Calculations on magnesium tin selenide (MgSn2Se5) (P2/c, #13) with r2SCAN+rVV10 yield a formation energy of -0.66 eV per atom.

With r2SCAN, we obtain for BaMn3Co8Ge3As2 (P4/nmm) a shear modulus of 62 GPa and a Young's modulus of 157 GPa.

Calculations on gallium vanadium oxide (Ga2V4O9) (P-3c1, #165) with HSE06 yield a largest atomic moment of 1.51 μB, a magnetisation of 0.00 T and a lead of parallel spins over the best other order of -12 meV per magnetic atom.

With r2SCAN, we obtain for Nd15Bi2O4(AsO4)15 (P1, #1) (remark: 4f levels left out) a theoretical band gap of 2.78 eV.

With r2SCAN, we obtain for the (0001) surface of hafnium gold carbide (Hf3Au2C2) (R-3m, #166) a work function of 3.44 eV.

Calculations on calcium manganese oxide (CaMnO2) (R-3m, #166) with r2SCAN yield a magnetic moment of 0.00 μB per atom.

Calculations on the (100) surface of lead cadmium oxide (PbCd2O4) (Pbam, #55) with r2SCAN yield a surface energy of 1.10 J/m².

With r2SCAN+rVV10, we obtain for MgZnPN3 (Cc, #9) a bulk modulus of 182 GPa.

Calculations on lanthanum gallium selenide (La3Ga2Se7) (P3, #143) with r2SCAN+rVV10 yield a formation energy of -1.74 eV per atom.

With r2SCAN+rVV10, we obtain for sodium lithium titanium oxide (NaLi3TiO4) (I41/a, #88) a magnetic moment of 0.00 μB per atom.

With r2SCAN+U, we obtain for gadolinium copper uranium oxide (Gd7Cu16UO32) (P2, #3) a density of 7.62 g/cm³ and an energy above competing phases of 34 meV/atom.

Calculations on the (001) Ag2CdSiTeSe3 surface (Cm, #8) with r2SCAN yield a surface energy of 0.24 J/m².

Calculations on the (100) surface of cobalt aluminate (CoAl2O4) (Fd-3m, #227) with r2SCAN yield a surface energy of 1.73 J/m².

With r2SCAN, we obtain for Ca2Hf7O16 (P-31c) a density of 8.65 g/cm³, an energy above competing phases of 3 meV/atom and a cohesive energy of 7.51 eV/atom. As measured, Ca2Hf7O16 (R-3) has a density of 8.346 g/cm³ (powder).

Calculations on boron monoselenide (BSe) (R3m, #160) with HSE06 yield a theoretical least direct gap of 3.96 eV and a theoretical band gap with spin-orbit coupling of 2.56 eV.

With r2SCAN, we obtain for the (100) surface of NbFe2 intermetallic (Fd-3m, #227) a surface energy of 2.77 J/m².

With DD-r2SCANH with spin-orbit coupling, we obtain for potassium lead iodide (K4PbI6) (R-3c, #167) a theoretical band gap of 4.24 eV.

With r2SCAN, we obtain for platinum silicide (Pt3Si) (Pm-3m, #221) a magnetic moment of 0.00 μB per atom.

Calculations on Ba6SrPtSn8O24 (Amm2) with r2SCANh yield a volume of 14.0 Å³ per atom.

Calculations on the (10-11) surface of iridium platinum antimonide (IrPt3Sb4) (P-3m1, #164) with r2SCAN yield a surface energy of 0.76 J/m².

With r2SCAN+rVV10, we obtain for GdIn7Se19S (P21) a shear modulus of 7 GPa and a Young's modulus of 19 GPa.

Calculations on Cu2CdSnTe3Se (Cm) with r2SCANh yield a formation energy of -0.36 eV per atom.

Calculations on aluminum antimonide (AlSb) with HSE06 yield a complexity factor of the holes in HSE06 of 2.0, a hole mass in HSE06, in the lightest direction of 0.38 mₑ, a hole mass in HSE06, in the heaviest direction of 0.38 mₑ, a least vertical distance from the holes' band to the next, near its edge, in HSE06 of 0.00 eV, an assured complexity factor of the holes in HSE06 of 2.0 and an assured density-of-states mass of the holes in HSE06 of 0.61 mₑ.

Calculations on copper gold telluride (Cu3AuTe2) (I4132, #214) with HSE06 yield a theoretical band gap of 0.10 eV.

Calculations on Ca2LaSbO6 (P21/c, #14) with r2SCANh yield a theoretical least direct gap of 5.65 eV, a density of 5.21 g/cm³ and an energy above competing phases of 66 meV/atom.

With r2SCAN+rVV10, we obtain for La9C56 (C2/m) a density of 4.43 g/cm³, an energy above competing phases of 14 meV/atom, a cohesive energy of 7.38 eV/atom and a states at Fermi level of 0.22 per eV per atom.

Calculations on Mg2S2Cl3 (P-1, #2) with an optimally tuned hybrid yield a theoretical band gap of 5.02 eV.

Calculations on AgNb2Se4 (Cmce) (element: Ag, temperature: 600, vacancies: 0) with PET-OMat corrected by r2SCAN, by classical dynamics yield a log tracer diffusion coefficient of Ag (or its upper limit) at 600 K in the perfect crystal of -4.63 log₁₀ of cm²/s and an activation energy of Ag's diffusion in the perfect crystal, in dynamics under a potential corrected by DFT of 0.16 eV.

With HSE06, we obtain for CdNi2O4 (I41/amd) (remark: the magnetic order is undecided) a lead of parallel spins over the best other order of -1 meV per magnetic atom.

Calculations on Zr4N2H (C2/m, #12) with r2SCAN yield a magnetic moment of 0.00 μB per atom.

With r2SCAN, we obtain for the (0001) surface of gallium tantalum telluride (GaTaTe2) (P-6m2, #187) a surface energy of 0.10 J/m².

With the study of a defect in DD-RSH-CAM (with r2SCAN+rVV10's lattice and size correction), we obtain for H_i in lithium zinc indium telluride (LiZn2InTe4) (I-42m, #121) a defect's donor level by DD-RSH-CAM, below the conduction-band bottom of 1.26 eV, a defect's acceptor level by DD-RSH-CAM, above the valence-band top of 1.44 eV, a defect's deepest level by DD-RSH-CAM, from the nearer band edge of 1.26 eV and a formation energy of interstitial H⁺ at the valence-band top, from H2 gas, by DD-RSH-CAM of 0.75 eV.